According to LAK with a full core hole on r2SCAN geometries, the mean spectrum of 32 random O atoms in amorphous oxide with a metal composition of In:Ga:Zn = 2:1:1 (pristine, broadened by 1 eV, energies aligned to the experimental peak of ZnO) (remark: not checked against measurements; a learned potential made the glass) has a X-ray absorption cross-section σ at O K-edge peak 1 of 2 of 0.85 Mb and a cross section at the 2nd of 2 maxima in the O K-edge NEXAFS of 0.70 Mb.